HSE run on vulcanite CuTe [Pmmn], r2SCAN structure, axes a < b < c (remark: without dispersion, so weakly bound layers or chains may lie too far apart; the lattice has imaginary phonons at 295 K in one or more functionals) finished: ballistic conductance per unit area across the (001) plane = 0.0488 ×10¹⁵ S/m², ballistic conductance per unit area across the (100) plane = 0.610 ×10¹⁵ S/m², ballistic conductance per unit area across the (010) plane = 0.443 ×10¹⁵ S/m², ballistic conductance per unit area across the (110) plane = 0.639 ×10¹⁵ S/m², ballistic conductance per unit area across the (101) plane = 0.558 ×10¹⁵ S/m², ballistic conductance per unit area across the (011) plane = 0.390 ×10¹⁵ S/m²
r2SCAN + SOC run on CsCl-type RhIn [Pm-3m], r2SCAN structure (remark: the lattice has imaginary phonons at 295 K in one or more functionals) finished: ballistic conductance per unit area across the (001) plane = 0.587 ×10¹⁵ S/m², ballistic conductance per unit area across the (110) plane = 0.540 ×10¹⁵ S/m², ballistic conductance per unit area across the (111) plane = 0.557 ×10¹⁵ S/m²
r²SCAN run on SrAl2H2 [P-3m1], r2SCAN structure finished: ballistic conductance per unit area across the (0001) plane = 0.0484 ×10¹⁵ S/m², ballistic conductance per unit area across the (10-10) plane = 0.0592 ×10¹⁵ S/m², ballistic conductance per unit area across the (11-20) plane = 0.0591 ×10¹⁵ S/m², ballistic conductance per unit area across the (10-11) plane = 0.0554 ×10¹⁵ S/m²
r²SCAN run on PdScSi [Pnma], structure optimized with r2SCAN, axes chosen so that c > a > b finished: ballistic conductance per unit area across the (111) plane = 0.502 ×10¹⁵ S/m²
GGA-PBEsol run on SrCd2Ga2 [I4/mmm], r2SCAN structure finished: ballistic conductance per unit area across the (001) plane = 0.608 ×10¹⁵ S/m², ballistic conductance per unit area across the (100) plane = 0.455 ×10¹⁵ S/m², ballistic conductance per unit area across the (110) plane = 0.463 ×10¹⁵ S/m², ballistic conductance per unit area across the (101) plane = 0.489 ×10¹⁵ S/m², ballistic conductance per unit area across the (111) plane = 0.476 ×10¹⁵ S/m²
HSE run on Cu4Sc3Si4 [Immm], r2SCAN-optimized geometry with lattice parameters a < b < c finished: ballistic conductance per unit area across the (001) plane = 0.180 ×10¹⁵ S/m², ballistic conductance per unit area across the (100) plane = 0.307 ×10¹⁵ S/m², ballistic conductance per unit area across the (010) plane = 0.262 ×10¹⁵ S/m², ballistic conductance per unit area across the (110) plane = 0.313 ×10¹⁵ S/m², ballistic conductance per unit area across the (101) plane = 0.299 ×10¹⁵ S/m², ballistic conductance per unit area across the (011) plane = 0.258 ×10¹⁵ S/m²
LAK run on BaAg2Sn2 [I4/mmm], r2SCAN structure finished: ballistic conductance per unit area across the (001) plane = 0.520 ×10¹⁵ S/m², ballistic conductance per unit area across the (100) plane = 0.416 ×10¹⁵ S/m², ballistic conductance per unit area across the (110) plane = 0.410 ×10¹⁵ S/m², ballistic conductance per unit area across the (101) plane = 0.435 ×10¹⁵ S/m², ballistic conductance per unit area across the (111) plane = 0.420 ×10¹⁵ S/m²
GGA-PBEsol run on IrNb [Pmma], r²SCAN geometry, b < c < a setting finished: ballistic conductance per unit area across the (001) plane = 0.830 ×10¹⁵ S/m², ballistic conductance per unit area across the (100) plane = 0.704 ×10¹⁵ S/m², ballistic conductance per unit area across the (010) plane = 0.965 ×10¹⁵ S/m², ballistic conductance per unit area across the (110) plane = 0.973 ×10¹⁵ S/m², ballistic conductance per unit area across the (101) plane = 0.839 ×10¹⁵ S/m², ballistic conductance per unit area across the (011) plane = 1.01 ×10¹⁵ S/m²
LAK run on HfSb [P213], r2SCAN structure finished: ballistic conductance per unit area across the (001) plane = 0.415 ×10¹⁵ S/m², ballistic conductance per unit area across the (110) plane = 0.412 ×10¹⁵ S/m², ballistic conductance per unit area across the (111) plane = 0.422 ×10¹⁵ S/m²
GGA-PBEsol run on InPd [Pm-3m], geometry optimized at the r²SCAN level finished: ballistic conductance per unit area across the (001) plane = 0.849 ×10¹⁵ S/m², ballistic conductance per unit area across the (110) plane = 0.834 ×10¹⁵ S/m², ballistic conductance per unit area across the (111) plane = 0.860 ×10¹⁵ S/m²
r2SCAN + SOC run on LaPd2Sb2 [P4/nmm], r2SCAN structure finished: ballistic conductance per unit area across the (001) plane = 0.240 ×10¹⁵ S/m², ballistic conductance per unit area across the (100) plane = 0.384 ×10¹⁵ S/m², ballistic conductance per unit area across the (110) plane = 0.373 ×10¹⁵ S/m², ballistic conductance per unit area across the (101) plane = 0.373 ×10¹⁵ S/m², ballistic conductance per unit area across the (111) plane = 0.365 ×10¹⁵ S/m²
r2SCAN + SOC run on rock salt lanthanum monoantimonide [Fm-3m], geometry optimized at the r²SCAN level (remark: without dispersion, so weakly bound layers or chains may lie too far apart; its Fermi surface is small, so slight doping could change this greatly) finished: ballistic conductance per unit area across the (001) plane = 0.0397 ×10¹⁵ S/m², ballistic conductance per unit area across the (110) plane = 0.0404 ×10¹⁵ S/m², ballistic conductance per unit area across the (111) plane = 0.0413 ×10¹⁵ S/m²
HSE run on NNi2W3 [P4132], geometry optimized at the r²SCAN level finished: ballistic conductance per unit area across the (001) plane = 0.193 ×10¹⁵ S/m², ballistic conductance per unit area across the (110) plane = 0.181 ×10¹⁵ S/m², ballistic conductance per unit area across the (111) plane = 0.183 ×10¹⁵ S/m²
LAK run on SrPtIn [Pnma], r2SCAN structure, axes b < a < c finished: ballistic conductance per unit area across the (001) plane = 0.302 ×10¹⁵ S/m², ballistic conductance per unit area across the (100) plane = 0.331 ×10¹⁵ S/m², ballistic conductance per unit area across the (010) plane = 0.499 ×10¹⁵ S/m², ballistic conductance per unit area across the (110) plane = 0.480 ×10¹⁵ S/m², ballistic conductance per unit area across the (101) plane = 0.319 ×10¹⁵ S/m², ballistic conductance per unit area across the (011) plane = 0.462 ×10¹⁵ S/m²
GGA-PBEsol run on TiP-type AsHf, geometry optimized at the r²SCAN level finished: ballistic conductance per unit area across the (0001) plane = 0.209 ×10¹⁵ S/m², ballistic conductance per unit area across the (10-10) plane = 0.281 ×10¹⁵ S/m², ballistic conductance per unit area across the (11-20) plane = 0.286 ×10¹⁵ S/m², ballistic conductance per unit area across the (10-11) plane = 0.277 ×10¹⁵ S/m²
r2SCAN + SOC run on rock-salt YTe [Fm-3m], r2SCAN structure (remark: without dispersion, so weakly bound layers or chains may lie too far apart; the lattice has imaginary phonons at 295 K in one or more functionals) finished: ballistic conductance per unit area across the (001) plane = 0.554 ×10¹⁵ S/m², ballistic conductance per unit area across the (110) plane = 0.621 ×10¹⁵ S/m², ballistic conductance per unit area across the (111) plane = 0.652 ×10¹⁵ S/m²
GGA-PBEsol run on YWC2 [Pnma], r2SCAN structure, axes b < a < c finished: ballistic conductance per unit area across the (001) plane = 0.369 ×10¹⁵ S/m², ballistic conductance per unit area across the (100) plane = 0.261 ×10¹⁵ S/m², ballistic conductance per unit area across the (010) plane = 0.403 ×10¹⁵ S/m², ballistic conductance per unit area across the (110) plane = 0.375 ×10¹⁵ S/m², ballistic conductance per unit area across the (101) plane = 0.302 ×10¹⁵ S/m², ballistic conductance per unit area across the (011) plane = 0.397 ×10¹⁵ S/m²
LAK run on Ca7N2Tl3 [Cmmm], r²SCAN geometry, c < a < b setting finished: ballistic conductance per unit area across the (001) plane = 0.394 ×10¹⁵ S/m², ballistic conductance per unit area across the (100) plane = 0.251 ×10¹⁵ S/m², ballistic conductance per unit area across the (010) plane = 0.142 ×10¹⁵ S/m², ballistic conductance per unit area across the (110) plane = 0.254 ×10¹⁵ S/m², ballistic conductance per unit area across the (101) plane = 0.399 ×10¹⁵ S/m², ballistic conductance per unit area across the (011) plane = 0.396 ×10¹⁵ S/m²
r²SCAN run on B2OsSc [Pnma], structure optimized with r2SCAN, axes chosen so that c > a > b finished: ballistic conductance per unit area across the (001) plane = 0.233 ×10¹⁵ S/m², ballistic conductance per unit area across the (100) plane = 0.271 ×10¹⁵ S/m², ballistic conductance per unit area across the (010) plane = 0.242 ×10¹⁵ S/m², ballistic conductance per unit area across the (110) plane = 0.263 ×10¹⁵ S/m², ballistic conductance per unit area across the (101) plane = 0.248 ×10¹⁵ S/m², ballistic conductance per unit area across the (011) plane = 0.235 ×10¹⁵ S/m²
GGA-PBEsol run on LiIrIn2 [Fm-3m] (remark: not checked against measurements) finished: ballistic conductance per unit area across the (001) plane = 0.790 ×10¹⁵ S/m², ballistic conductance per unit area across the (110) plane = 0.767 ×10¹⁵ S/m², ballistic conductance per unit area across the (111) plane = 0.778 ×10¹⁵ S/m², ballistic conductance per area, mean over all planes = 0.778 ×10¹⁵ S/m²
RPBE run on CaNi2Si [P63/mmc] (remark: not checked against measurements) finished: ballistic conductance per unit area across the (0001) plane = 0.327 ×10¹⁵ S/m², ballistic conductance per unit area across the (10-10) plane = 0.899 ×10¹⁵ S/m², ballistic conductance per unit area across the (11-20) plane = 0.878 ×10¹⁵ S/m², ballistic conductance per unit area across the (10-11) plane = 0.857 ×10¹⁵ S/m², ballistic conductance per area, mean over all planes = 0.739 ×10¹⁵ S/m²
r2SCAN + SOC run on lanthanum nickel borocarbide (LaNi2B2C) [I4/mmm], geometry optimized at the r²SCAN level finished: ballistic conductance per unit area across the (001) plane = 0.423 ×10¹⁵ S/m², ballistic conductance per unit area across the (100) plane = 0.671 ×10¹⁵ S/m², ballistic conductance per unit area across the (110) plane = 0.664 ×10¹⁵ S/m², ballistic conductance per unit area across the (101) plane = 0.650 ×10¹⁵ S/m², ballistic conductance per unit area across the (111) plane = 0.655 ×10¹⁵ S/m²
HSE run on B2 AuMg [Pm-3m] (remark: not checked against measurements) finished: ballistic conductance per unit area across the (001) plane = 0.817 ×10¹⁵ S/m², ballistic conductance per unit area across the (110) plane = 0.846 ×10¹⁵ S/m², ballistic conductance per unit area across the (111) plane = 0.891 ×10¹⁵ S/m², ballistic conductance per area, mean over all planes = 0.849 ×10¹⁵ S/m²
HSE run on Ga3Pd5 [Pbam], r²SCAN geometry, c < a < b setting finished: ballistic conductance per unit area across the (111) plane = 0.442 ×10¹⁵ S/m²
GGA-PBEsol run on CoPtO2 [R-3m], r2SCAN structure finished: ballistic conductance per unit area across the (0001) plane = 0.0129 ×10¹⁵ S/m², ballistic conductance per unit area across the (10-10) plane = 0.443 ×10¹⁵ S/m², ballistic conductance per unit area across the (11-20) plane = 0.476 ×10¹⁵ S/m², ballistic conductance per unit area across the (10-11) plane = 0.439 ×10¹⁵ S/m²
GGA-PBEsol run on GaNb4S8 [F-43m], geometry optimized at the r²SCAN level finished: ballistic conductance per unit area across the (001) plane = 0.180 ×10¹⁵ S/m², ballistic conductance per unit area across the (110) plane = 0.169 ×10¹⁵ S/m², ballistic conductance per unit area across the (111) plane = 0.164 ×10¹⁵ S/m²
HSE run on CdLi2Pb [Fm-3m], geometry optimized at the r²SCAN level finished: ballistic conductance per unit area across the (001) plane = 0.589 ×10¹⁵ S/m², ballistic conductance per unit area across the (110) plane = 0.645 ×10¹⁵ S/m², ballistic conductance per unit area across the (111) plane = 0.654 ×10¹⁵ S/m²
r²SCAN run on body-centered tetragonal indium metal, geometry optimized at the r²SCAN level finished: ballistic conductance per unit area across the (001) plane = 1.08 ×10¹⁵ S/m², ballistic conductance per unit area across the (100) plane = 0.964 ×10¹⁵ S/m², ballistic conductance per unit area across the (110) plane = 1.04 ×10¹⁵ S/m², ballistic conductance per unit area across the (101) plane = 1.02 ×10¹⁵ S/m², ballistic conductance per unit area across the (111) plane = 1.02 ×10¹⁵ S/m²
LAK run on Al4LuNi [Cmcm], at the r2SCAN equilibrium geometry, lattice constants ordered a < c < b finished: ballistic conductance per unit area across the (111) plane = 0.544 ×10¹⁵ S/m²
r²SCAN run on BaGe2Rh2 [I4/mmm], geometry optimized at the r²SCAN level finished: ballistic conductance per unit area across the (001) plane = 0.267 ×10¹⁵ S/m², ballistic conductance per unit area across the (100) plane = 0.204 ×10¹⁵ S/m², ballistic conductance per unit area across the (110) plane = 0.208 ×10¹⁵ S/m², ballistic conductance per unit area across the (101) plane = 0.230 ×10¹⁵ S/m², ballistic conductance per unit area across the (111) plane = 0.219 ×10¹⁵ S/m²
LAK run on CdPt2Zn [P4/mmm], geometry optimized at the r²SCAN level finished: ballistic conductance per unit area across the (001) plane = 0.726 ×10¹⁵ S/m², ballistic conductance per unit area across the (100) plane = 0.651 ×10¹⁵ S/m², ballistic conductance per unit area across the (110) plane = 0.593 ×10¹⁵ S/m², ballistic conductance per unit area across the (101) plane = 0.636 ×10¹⁵ S/m², ballistic conductance per unit area across the (111) plane = 0.612 ×10¹⁵ S/m²
r2SCAN + SOC run on BaSn3 [P63/mmc], geometry optimized at the r²SCAN level finished: ballistic conductance per unit area across the (0001) plane = 0.636 ×10¹⁵ S/m², ballistic conductance per unit area across the (10-10) plane = 0.174 ×10¹⁵ S/m², ballistic conductance per unit area across the (11-20) plane = 0.178 ×10¹⁵ S/m², ballistic conductance per unit area across the (10-11) plane = 0.501 ×10¹⁵ S/m²